formula & space group & functional & bulk modulus K [GPa] \\
\hline
TaZn₇ & Fm-3m & r²SCAN & 112 \\
Mg₂SnSiN₄ & I-42m & GGA-PBEsol & 158 \\
In₅N₄As & R3m & MACE-MPA-0 (machine-learned potential) & 92 \\
GdCoGe₃ & I4mm & GGA-PBEsol & 110 \\